Computed values

When NiCp adsorbed on Si-terminated NiSi2(111) precovered with 15.6 Si per nm² (1.15 nm² cell) is calculated with rev-vdW-DF2, the smallest bond length between Ni of the adsorbate and Si of the surface is 2.13 Å, the smallest bond length between C of the adsorbate and Si of the surface is 2.02 Å, the longest Ni-C bond length in the adsorbate is 2.16 Å and the longest C–C bond in the adsorbed species is 1.50 Å.
When the reaction F* + H* → HF(g) (recombinative desorption) at two neighbouring top atoms (C-F and C-H) on 4H-SiC(000-1) (rest of the surface covered with H) (simulation cell of area 0.98 nm²) is calculated with HSE06-D3(BJ)//r²SCAN+rVV10 (remark: not checked against measurements), the E(separated products) − E(initial state) is 2.82 eV, the reaction energy excluding product desorption is 2.43 eV and the E_des of the gas-phase product is 0.40 eV.
When MoO(NH2)3Cl + NH3 → MoO(NH2)4 + HCl (gas-phase protonolysis) is calculated with collision-limit rate theory on PW6B95-D3(BJ)//ωB97X-D3(BJ) (remark: the same calculation in ωB97M-V missed its lab check on rates; no saddle was found, and the real rate may be far lower), the decadic logarithm of an upper limit on the reaction rate constant in cm³ per molecule per second at 100 °C in the high-pressure limit is -23.6, the decadic logarithm of an upper limit on the reaction rate constant in cm³ per molecule per second at 200 °C in the high-pressure limit is -20.6, the decadic logarithm of an upper limit on the reaction rate constant in cm³ per molecule per second at 300 °C in the high-pressure limit is -18.5 and the decadic logarithm of an upper limit on the reaction rate constant in cm³ per molecule per second at 400 °C in the high-pressure limit is -17.1.
When a freestanding (001)-oriented monoclinic HfO2 (P21/c) thin film with a thickness of 6 cation layers (2×1 lateral cell (53 Å²), no adsorbates, 1 substitutional Be at Hf sites and 1 V_O, dopants in the subsurface cation layer) is calculated with LDA on r²SCAN+rVV10 geometries (remark: the same calculation in r2SCAN+rVV10 missed its lab check; the doped film is only metastable with the dopants in the middle), the ΔE_seg(Be) relative to the middle of the film, < 0 if favorable is -1.180 eV per Be.
When the recoil ejection of Al from the surface of initially clean Al(110) with 6.7 Cl atoms added per nm² (θ = 0° kick along the outward normal to Al, anchored by 7 Al-Al and 2 Al-Cl bonds, 2.08 Å below the highest atom, 0.90 nm² cell, 0 K) is calculated with r²SCAN molecular dynamics (remark: this method missed its lab check on differences between elements' cohesive energies; it passes close to another atom; from the kinematics of one elastic head-on hit from behind, so not a sputtering threshold), the minimum He ion energy needed to transfer the threshold recoil energy is 17.8 eV, the minimum Ne ion energy needed to transfer the threshold recoil energy is 8.18 eV, the minimum Ar ion energy needed to transfer the threshold recoil energy is 8.32 eV, the minimum Kr ion energy needed to transfer the threshold recoil energy is 10.9 eV, the minimum Xe ion energy needed to transfer the threshold recoil energy is 14.2 eV and the knock-on threshold (incident electron energy) is 90.5 keV.
When the band of the O-H stretch of OH bonded to two Al (one mode per cell) at the reacting site after the step O-H* + O-Hf(OH)3* → (O)2Hf(OH)2* + H2O (earlier: HfCl4 binds at O-H and loses Cl as HCl, then H2O replaces the grafted group's Cl with OH, releasing HCl (three times)) on hydroxylated α-Al2O3(0001) slab bearing 15.3 bridging OH per square nanometer of surface (simulation cell of 1.4 nm²) is calculated with rev-vdW-DF2 (remark: the product may have lower forms), the bond length averaged over the stretching bonds is 0.973 Å.
When the Y_Hf–N_O complex in zircon-type HfSiO4 (global-minimum configuration found for each charge state) is calculated with r²SCAN (remark: the pair may not be bound; the supercell may bias an open shell's anisotropy; not checked against measurements), the lowest principal value of the force dipole tensor at defect charge q = -1, Fermi level at the top of the valence band (positive when it dilates the crystal) is 14.9 eV, the intermediate principal value of the elastic dipole tensor (positive = expansive) for charge state -1, Fermi level at the VBM is 16.8 eV and the highest principal component of the elastic dipole tensor, P_max (charge state -1, Fermi level at the valence band maximum, positive for expansion of the host) is 19.9 eV.
When the H_i–Ta_Hf complex in monoclinic HfO2 (total magnetic moment 0 μB for q = +2 and 1 μB for q = +1, metastable configuration at q = +1) is calculated with r²SCAN (remark: one charge is never the lowest (negative U); the pair isn't bound at some charges; the host also self-traps holes; such values missed their lab check), the emission FWHM at 0 K for hole capture in charge state +1 is 0.55 eV.
We ran r²SCAN on interstitial Ni in Si-rich a-SiN:H (13 at.% H) (net charge -1, mean of per-cell minimum-energy sites) (remark: the glass is a bond-switching model; charge or spin leaves the guest in some cells) and found that its total spin magnetic moment is 1 Bohr magnetons.
When CH3CHCHCH2* → CH2CHCHCH2* + H* on Ir(100) is calculated with optB88-vdW//rev-vdW-DF2 (remark: the same calculation in rev-vdW-DF2 missed its lab check), the E_TS − E_IS, with the adsorbed reactant as initial state is 0.46 eV.
We ran ωB97M-V/SMD//B3LYP-D4 with 12 explicit outer waters on the [Zr(C9H6NO)(OH)(H2O)4]²⁺ complex in water (pentagonal bipyramidal, singlet, ligand bound by 1 phenolic O and 1 ring N; ligand, in any protonation state: 8-hydroxyquinolinate) and found that its net intrinsic atomic orbital charge of the outer-sphere water molecules is 0.54 e.
We ran ωB97X-D3(BJ) on the gas-phase abstraction TS connecting the reactants In(CH3)3 + CF3 to the products In(CH2)(CH3)2 + CHF3 (via the spin-doublet route) and found that its breaking carbon–hydrogen bond distance is 1.29 Å, its Mayer bond order of the scissile carbon–hydrogen bond is 0.60, its interatomic distance R(C-H) of the incipient bond is 1.42 Å and its MBO(C···H) for the bond being formed is 0.42.
When amorphous Ta75Si25 with one added Bi atom (optimized from starting points in the largest free-volume pockets, avg. over sites) is calculated with RPBE on r²SCAN geometries (remark: not checked against measurements; a learned potential made the glass), the insertion energy relative to bulk Bi is 2.93 eV.
We ran r²SCAN on the Li_i–Ag_Zn complex in wurtzite ZnO (charge state 0) and found that its O Bader charge (mean of 2 atoms, 1.8 Å from defect centre) is -1.30 e, its q_Bader(O) at 2.9 Å from the defect centre (mean of 2 atoms, lower-valued of 2 distinct sets there) is -1.25 e, its Bader charge on a single O atom at 2.9 Å from the defect centre, the higher of 2 distinct values there is -1.22 e, its Zn Bader charge (mean of 4 atoms, 2.9 Å from defect centre) is 1.25 e, its Bader partial charge q on one oxygen atom lying 3.0 Å from the defect center is -1.32 e and its Bader partial charge q on one zinc atom lying 3.9 Å from the defect center is 1.25 e.
When a Ga atom (bonded to 5 O; 3.87 Å from the defect) at an O vacancy (charge 0; the missing O was bonded to 3 Ga; nearest metals Ga at 1.4 Å, Ga at 1.5 Å, Ga at 2.8 Å, Ga at 3.2 Å and Ga at 3.3 Å) in Ga2O3 in the amorphous phase is calculated with r²SCAN (remark: not checked against measurements; a learned potential made the glass; with the core hole its sign may differ), the initial-state contribution to the Ga 1s binding energy shift from the average over Ga atoms in the defect-free film is -0.41 eV and the initial-state ΔBE(Ga 1s) vs. the same atom without the defect is 0.01 eV.
We ran r²SCAN ΔSCF on HSE06 geometries on a Ge atom (bonded to 1 Si at 2.41 Å and 2 Ge at 2.48 to 2.50 Å; 2.0 Å from the defect's centre; 6.1 Å into the Si0.5Ge0.5 from the interface) at a Si vacancy (charge -2; 4.9 Å into the Si0.5Ge0.5 from the interface) in a stack of Si0.5Ge0.5 grown pseudomorphically on Si(001) (remark: atoms' shifts narrowly missed their lab check; one small model of the interface) and found that its Ge 2p CLS vs. the mean BE in the defect-free Si0.5Ge0.5 interior is -1.13 eV.